Simulation summary

GaSb in F-43m (under (111)[1-10] shear, all other stress components relaxed) was studied in r2SCAN (remark: not checked against measurements), where its engineering shear strain γ at the ideal shear strength equals 28 %. Co in P63/mmc (in shear on (10-10) along [0001], other stresses relaxed) was studied in r2SCAN (remark: not checked against measurements; this functional wrongly puts hcp cobalt above fcc, which may make its peak early), where its engineering shear strain γ at the ideal shear strength equals 8.8 %. Within r2SCAN, Ni3Al in Pm-3m (L12 structure, in shear on (111) along [1-10], other stresses relaxed) (remark: not checked against measurements) is found to have an engineering shear strain γ at the ideal shear strength of 14 %. Within rev-vdW-DF2, WS2 in P63/mmc (2H, relaxed (pure) shear in the (10-10)[-12-10] system) (remark: not checked against measurements; in r2SCAN+rVV10 an instability sets in before the peak) is found to have an engineering shear strain γ at the ideal shear strength of 21 %. Within RPBE, RuO2 in P42/mnm (rutile-type lattice, shear plane (110), shear direction [001], with relaxation of all other stresses) (remark: not checked against measurements; in r2SCAN an instability sets in before the peak; the crystal gives way abruptly) is found to have an engineering shear strain γ at the ideal shear strength of 25.2 %. RuSi in Pm-3m (under (123)[11-1] shear, all other stress components relaxed) was studied in RPBE (remark: not checked against measurements; in r2SCAN an instability sets in before the peak), where its engineering shear strain γ at the ideal shear strength equals 24.5 %. Within RPBE, Re in P63/mmc (in shear on (10-10) along [-12-10], other stresses relaxed) (remark: not checked against measurements; in r2SCAN the structure is unstable, or nearly so, even before it's strained; earlier instabilities weren't tested) is found to have an engineering shear strain γ at the ideal shear strength of 17.5 %.